Calculated properties

| crystal | space group | case | functional | remark | result |
|---|---|---|---|---|---|
| Na3Sr2EuBiAs2 | Amm2 | - | r2SCAN+U | - | Curie–Weiss temperature -1.6 K |
| BaAu2GeS4 | C222_1, orthorhombic | - | DFT (r2SCAN) | - | 1D u_rms(Ba) at 0 K 0.047 Å; 1D u_rms(Au) at 0 K 0.040 Å; 1D u_rms(Ge) at 0 K 0.043 Å; 1D u_rms(S) at 0 K 0.055 Å |
| monosodium phosphoramidate | P6_3, hexagonal | at 300 K | DFT (r2SCAN) | - | anharmonic phonon linewidth as a percentage of phonon frequency (weighted by heat capacity) 2.5 |
| a-Al0.25Hf0.125O0.625 | - | Cu_Al | hybrid DFT (HSE06) | this method missed its lab check; a learned potential made the glass | σ of the vertical level E − E_V over sites, q = 0 → -1 0.45 eV; σ of the vertical level E − E_V over sites, q = -1 → 0 0.25 eV; σ of the vertical level E − E_V over sites, q = -1 → -2 0.58 eV; σ of the vertical level E − E_V over sites, q = -2 → -1 0.38 eV |